Simulation summary

TiSbSe₄, neutral selenium vacancy (next to 1 Sb and 2 Ti) in a sheet, 36-atom cell, from the pure elements / PET-MAD-S 1.6 (machine-learned potential) / formation energy E_f: 0.7 eV
Y₆RuIn₂ (space group P6̄2m, no. 189), neutral indium-on-ruthenium antisite, 54-atom cell, from the pure elements / r2SCAN / formation energy E_f: 0.0 eV
Sc2HfZn6 (space group P6/mmm), neutral Zn vacancy, 27-atom cell, from the pure elements / vdW-DF3-opt2 (remark: doubtful: it includes the strain energy of another functional's geometry) / formation energy E_f: 1.9 eV
Mg₂Rh (space group Cmcm, no. 63), neutral nitrogen at an interstitial site, 36-atom cell, Mg-rich / PBEsol / formation energy E_f: 0.1 eV
SnTeS₄, neutral tellurium vacancy in a sheet, 36-atom cell, from the pure elements / r2SCAN+SOC / formation energy E_f: 3.0 eV
Cu2InAlSSe3 (space group P1), neutral Cu-on-Al antisite, 40-atom cell, from the pure elements / optPBE-vdW (remark: doubtful: it includes the strain energy of another functional's geometry) / formation energy E_f: 2.1 eV
Ti₂TaNbCo₁₂ (space group P4/mmm, no. 123), neutral titanium vacancy, 32-atom cell, from the pure elements / r2SCAN+rVV10 (remark: doubtful: the cells may be in different spin or electronic states, so their differences needn't come from the stated change) / formation energy E_f: 1.8 eV
Zr₄RuPd (space group P4/mmm, no. 123), neutral palladium-on-ruthenium antisite, 24-atom cell, from the pure elements / PET-MAD-S 1.6 (machine-learned potential) / formation energy E_f: 0.0 eV